Computed values

## Mo6NiTe8 (space group R-3)
SevenNet-l3i5 (machine-learned potential) results
elastic stiffness constant C11: 47.11 GPa
elastic stiffness constant C12: 37.11 GPa
elastic stiffness constant C13: 43.53 GPa
elastic stiffness constant C33: 124.2 GPa
elastic stiffness constant C44: 14.58 GPa

## PbV2P4O14 (space group P-1)
PBE results
largest atomic spin magnetic moment: 1.868 μB

## In3AlAs4 (space group Cc)
PBE results
calculated bandgap: 0.00 eV

## Pb2BiPO6 (space group P4/mmm)
PBEsol results
D_calc: 8.890 g/cm^3
average nearest-neighbor distance: 2.079 Å
unit-cell parameter a: 4.231 Å
lattice parameter c: 7.828 Å
⟨d⟩ from the P site to its 2 NNs: 1.581 Å

## PbGe2SnTe5 (space group P3m1), ordering with P3m1 symmetry, 40% of pairs unlike
rev-vdW-DF2 results
N(E) within ~0.4 eV of EF: 0.525 states/eV per atom
E − E(P3m1 order, 20% unlike pairs): 3.400 meV per atom

## TaWO5 (space group Amm2)
CHGNet 0.3.0 (machine-learned potential) results
remark: without LO-TO splitting
highest Γ-point phonon frequency: 788 cm⁻¹

## FePtNi6 (space group P4/mmm)
PBE results
remark: doubtful: it includes the strain energy of another functional's geometry
formation energy: -0.06 eV per atom

## Sc2InGa3N6 (space group Cm)
PBE results
lowest Γ-point phonon frequency excluding acoustic modes (imaginary reported as negative): -153.2 cm⁻¹

## Ag4AlVO6 (space group F222), +1% strain applied along the [010] axis
PBE results
longest V bond length in the first coordination shell: 2.017 Å
mean ε_trans: -0.266 %

## Ag7Cu5Sn3Sb (space group Pmm2)
SevenNet-l3i5 (machine-learned potential) results
Voigt–Reuss–Hill shear modulus: 12.04 GPa
Hill Young's modulus EH: 34.49 GPa
VRH Poisson's ratio: 0.432
longitudinal sound velocity vl (polycrystalline): 3.332 km/s
vt (polycrystal): 1.149 km/s
θD^el: 149.4 K

## Na2NiO2 (space group I4/mmm)
MACE-MPA-0 (machine-learned potential) results
remark: not the ground state
elastic stiffness constant C44: 18.68 GPa
VRH Poisson's ratio: 0.252
longitudinal sound velocity vl (polycrystalline): 4.870 km/s
vt (polycrystal): 2.804 km/s
θD^el: 378.9 K

## β-silicon nitride (space group P63/m)
PBEsol results
energy relative to the Fd-3m phase: -78.21 meV per atom